Q: What does GGA-PBEsol give for AlRh8Mn4Si3 in Pm-3m, No. 221?
A: The energy of mixing from MnRh2Al and MnRh2Si in the Fm-3m structure is -20.82 meV/atom.

Q: What does HSE12s give for La4BiAsPTe in P2/m?
A: The volume is 31.7 Å³/atom.

Q: What does SevenNet-l3i5+D3(BJ) (machine-learned potential) give for a neutral Zr vacancy in ZrCuCsSe3 in Cmcm, No. 63 (36-atom supercell, referenced to the pure elements)?
A: The defect formation energy is 5.77 eV.

Q: What does MACE-MPA-0 (machine-learned potential) give for Ga3Ni12V in P4/mmm, No. 123?
A: The elastic constant C44 is 118.8 GPa and the Poisson's ratio (Hill average) is 0.291.

Q: What does revTPSS give for Zn4Se5O3 in P-43m, No. 215 (remark: doubtful: it includes the strain energy of another functional's geometry)?
A: The energy of mixing from ZnO2 and ZnSe2 in the Fm-3m structure is 132.6 meV/atom.

Q: What does LDA+SOC give for a nanosheet of ScBiTe3 in R3m, No. 160 (1 layer thick) (remark: doubtful)?
A: The ionization energy is 5.15 eV.

Task: estimate the HSE result for La on the Y site in Sc7Y in Fm-3m, No. 225 (on 1 of 4 sublattice sites).
Answer: density of states within about 0.4 eV of the Fermi level 1.407 states/eV per atom

Q: What does MACE-MPA-0 (machine-learned potential) give for Si on the P site in Ag3PSe4 in Pmn21, No. 31 (on 1 of 4 sublattice sites)?
A: The substitution energy is -1.07 eV.

Q: What does r²SCAN give for C substituting for S in V5S4 in I4/m (1 in 12)?
A: The density of states within about 0.4 eV of the Fermi level is 0.598 states/eV per atom.

Task: estimate the WC result for the (100) surface of CuHfSc in P4/nmm, No. 129 (slab thickness = 4.7 Å) (remark: doubtful: it includes the strain energy of another functional's geometry).
Answer: surface energy 2.02 J/m2

Task: estimate the HSEsol result for MoWSeTe3 in Pmn21, No. 31.
Answer: theoretical band gap 1.18 eV

Experimentally, ZrO2 (α, monoclinic, P21/c) has a formation enthalpy of -263.04 kcal/mol (single crystal, 298.15 K).
Task: estimate the HSE result for ZrO2 in C2/m.
Answer: energy of formation -3.50 eV/atom